DFT results

We ran r²SCAN on NaLi2Ba3H9 [P-3m1] and found that its occupation n_5p per Ba atom is 6.0, its occupied Ba 5p band center relative to the valence band maximum is -12.24 eV, its occupation n_1s per H atom is 1.6 and its occupied H 1s band center relative to the valence band maximum is -1.69 eV.